Computed values

HgCu2GeS2Se2 (Fmm2, no. 42) | PBEsol | formation enthalpy -0.28 eV atom⁻¹
Al2Ru3Ti (P4/mmm, no. 123) | r2SCAN+D3(BJ) (remark: doubtful: it includes the strain energy of another functional's geometry) | formation enthalpy -0.80 eV atom⁻¹
La5PbSiO12 (C2) | HSE06 | formation enthalpy -2.84 eV atom⁻¹
Ge2Bi2Se5 (Cm, no. 8) | PBEsol | formation enthalpy -0.27 eV atom⁻¹